| formula | system | method | remark | result |
|---|---|---|---|---|
| clean (001) surface of germanium with 2×1 periodicity | neutral Pb atom on Ge's site, 1.28 nm² supercell | r²SCAN+rVV10 | includes a rearrangement of the surface | mean length of the Pb atom's bonds to the host (in the third atomic layer (under a dimer row)) 2.88 Å; mean length of the Pb atom's bonds to the host (in the fourth atomic layer (under a dimer row)) 2.66 Å |
| bare Mo(110) | band of the Mo-C stretch of C bonded to three Mo and O (one mode per cell) at the reacting site after the step CoCp(CO)2 → Co(C5H5)(CO)* + CO*, 1.1 nm² cell | rev-vdW-DF2 | the product may have lower forms | mean length of the stretching bonds 2.190 Å |
| OH-terminated anatase TiO2(001) (4.7 terminal OH nm⁻²) | surface O atom (bonded to Ti, and to Ti of the adsorbate; 0.1 Å below the adsorbate-free surface's top heavy atom; one of 2 alike) beside the adsorbed product of the step O-H* + O-Ti(NEt2)3* → (O)2Ti(NEt2)2* + HNEt2 (earlier: Ti(NEt2)4 binds at O-H and loses NEt2 as HNEt2), surface coverage 0.78 nm⁻² | r²SCAN on r²SCAN+rVV10 geometries | the real surface's full reconstruction is left out; the product may have lower forms | Bader charge of O (ground state) -1.09 e; Bader charge of O (with the core hole, counting its charge) -0.70 e |
| zinc-blende-type BeO alloyed with Mg at a cation fraction of 25% | unstressed, disorder represented by a single Be36Mg12O48 quasirandom cell | DFT (LDA) | not checked against measurements | energy relative to the wurtzite phase 49.0 meV per formula unit |